{"formula": "anatase TiO2:Sc,V (1 Sc and 1 V at Ti sites, 8-formula-unit cell)", "case": "lowest arrangement found, stress-free, space group P-42m", "xc": "r2SCAN+rVV10", "remark": "not checked against measurements", "mean Ti–X distance (X = bonded atom) [Å]": 1.946, "smallest nearest-neighbor distance around Ti [Å]": 1.915, "effective coordination number (ECN) of titanium": 6, "maximum deviation of titanium from its ideal crystallographic position [Å]": 0.03, "mean Sc–X distance (X = bonded atom) [Å]": 2.063, "smallest nearest-neighbor distance around Sc [Å]": 2.057}
{"formula": "rutile TiO2 with 3 Si for Ti in 8 formula units", "case": "one quasi-random cell, stress-free, space group P-1", "xc": "r2SCAN+rVV10", "remark": "not checked against measurements; functionals give different space groups", "mean Ti–X distance (X = bonded atom) [Å]": 1.938, "smallest nearest-neighbor distance around Ti [Å]": 1.822, "effective coordination number (ECN) of titanium": 5.7, "maximum deviation of titanium from its ideal crystallographic position [Å]": 0.14, "mean Si–X distance (X = bonded atom) [Å]": 1.760, "smallest nearest-neighbor distance around Si [Å]": 1.708}
{"formula": "anatase TiO2 with 6 Hf for Ti in 8 formula units", "case": "one quasi-random cell, stress-free, space group C2/m", "xc": "r2SCAN+rVV10", "remark": "not checked against measurements", "mean Ti–X distance (X = bonded atom) [Å]": 1.973, "smallest nearest-neighbor distance around Ti [Å]": 1.937, "effective coordination number (ECN) of titanium": 5.9, "maximum deviation of titanium from its ideal crystallographic position [Å]": 0.05, "mean Hf–X distance (X = bonded atom) [Å]": 2.067, "smallest nearest-neighbor distance around Hf [Å]": 2.025}
{"formula": "a (110) superlattice of rutile TiO2 and ZrO2", "case": "2 and 1 cation planes in turn, stress-free, space group P-1", "xc": "r2SCAN+rVV10", "remark": "not checked against measurements; the rutile cell can't hold a distortion that may lower it", "mean Ti–X distance (X = bonded atom) [Å]": 1.947, "smallest nearest-neighbor distance around Ti [Å]": 1.818, "effective coordination number (ECN) of titanium": 5.2, "maximum deviation of titanium from its ideal crystallographic position [Å]": 0.24, "mean Zr–X distance (X = bonded atom) [Å]": 2.059, "smallest nearest-neighbor distance around Zr [Å]": 2.032}
{"formula": "α-PbO2-type TiO2 supercell (8 formula units) containing 1 Er_Ti and 1 F_O substitutional defects", "case": "lowest arrangement found, stress-free, space group P1", "xc": "r2SCAN+rVV10", "remark": "not checked against measurements; the α-PbO2-type cell's phonons weren't tested", "mean Ti–X distance (X = bonded atom) [Å]": 1.936, "effective coordination number (ECN) of titanium": 5.3, "mean Er–X distance (X = bonded atom) [Å]": 2.174, "effective coordination number (ECN) of erbium": 5.8}
{"formula": "8-formula-unit cell of α-PbO2-phase TiO2 containing 1 Gd and 1 Ta in place of Ti atoms", "case": "lowest arrangement found, stress-free, space group P1", "xc": "r2SCAN+rVV10", "remark": "not checked against measurements; the α-PbO2-type cell is partly reconstructed; the α-PbO2-type cell's phonons weren't tested", "mean Ti–X distance (X = bonded atom) [Å]": 1.940, "effective coordination number (ECN) of titanium": 5.5, "mean Ta–X distance (X = bonded atom) [Å]": 2.083, "effective coordination number (ECN) of tantalum": 6.9, "mean Gd–X distance (X = bonded atom) [Å]": 2.312, "effective coordination number (ECN) of gadolinium": 7.2}
{"formula": "anatase TiO2 with 2 Nd for Ti and 1 O vacancy in 8 formula units", "case": "lowest arrangement found, stress-free, space group P1", "xc": "r2SCAN+rVV10", "remark": "not checked against measurements; the anatase cell is probably only metastable; the anatase cell is partly reconstructed", "mean Ti–X distance (X = bonded atom) [Å]": 1.881, "effective coordination number (ECN) of titanium": 4.7, "mean Nd–X distance (X = bonded atom) [Å]": 2.390, "effective coordination number (ECN) of neodymium": 6.3}
{"formula": "anatase TiO2 with 1 Al for Ti and 1 F for O in 8 formula units", "case": "lowest arrangement found, stress-free, space group Cm", "xc": "r2SCAN+rVV10", "remark": "not checked against measurements", "mean Ti–X distance (X = bonded atom) [Å]": 1.938, "effective coordination number (ECN) of titanium": 5.8, "mean Al–X distance (X = bonded atom) [Å]": 1.883, "effective coordination number (ECN) of aluminum": 6}
{"formula": "TiO2:N (rutile, 2 N_O and 1 V_O in 8 formula units)", "case": "lowest arrangement found, stress-free, space group Imm2", "xc": "r2SCAN+rVV10", "remark": "not checked against measurements", "mean Ti–X distance (X = bonded atom) [Å]": 1.941, "smallest nearest-neighbor distance around Ti [Å]": 1.750, "effective coordination number (ECN) of titanium": 5.4, "maximum deviation of titanium from its ideal crystallographic position [Å]": 0.41, "maximum deviation of oxygen from its ideal crystallographic position [Å]": 0.08, "maximum deviation of nitrogen from its ideal crystallographic position [Å]": 0.19}
{"formula": "Zr-substituted brookite TiO2 (1 Zr replacing Ti per 8 formula units)", "case": "stress-free, space group P1", "xc": "r2SCAN+rVV10", "remark": "not checked against measurements; the brookite cell's phonons weren't tested", "mean Ti–X distance (X = bonded atom) [Å]": 1.945, "effective coordination number (ECN) of titanium": 5.7, "mean Zr–X distance (X = bonded atom) [Å]": 2.072, "effective coordination number (ECN) of zirconium": 5.9}
{"formula": "α-PbO2-type TiO2 with 2 Y for Ti and 1 O vacancy in 16 formula units", "case": "lowest arrangement found, stress-free, space group P1", "xc": "r2SCAN+rVV10", "remark": "not checked against measurements; the α-PbO2-type cell is partly reconstructed; the α-PbO2-type cell's phonons weren't tested", "mean Ti–X distance (X = bonded atom) [Å]": 1.924, "effective coordination number (ECN) of titanium": 5.2, "mean Y–X distance (X = bonded atom) [Å]": 2.315, "effective coordination number (ECN) of yttrium": 6.6}
{"formula": "Mg-doped rutile TiO2 with 1 Mg replacing Ti and 2 interstitial H per 8 formula units", "case": "lowest arrangement found, stress-free, space group Cm", "xc": "r2SCAN+rVV10", "remark": "not checked against measurements", "mean Ti–X distance (X = bonded atom) [Å]": 1.943, "smallest nearest-neighbor distance around Ti [Å]": 1.841, "effective coordination number (ECN) of titanium": 5.6, "maximum deviation of titanium from its ideal crystallographic position [Å]": 0.22, "mean Mg–X distance (X = bonded atom) [Å]": 2.046, "smallest nearest-neighbor distance around Mg [Å]": 2.005}